Calculated properties

Calculations on vacancy-assisted Cu migration in cubic IrAl (Pm-3m) (on the Ir sublattice, in a pair with one Ir vacancy) with r²SCAN (remark: not checked against measurements; the ideal crystal is unstable in this method; an upper bound; activation energies built on it missed their lab check) yield a migration barrier (in all three dimensions) of 4.67 eV and a top of the highest hop in which the guest moves (above the lowest guest-vacancy pair) of 1.77 eV.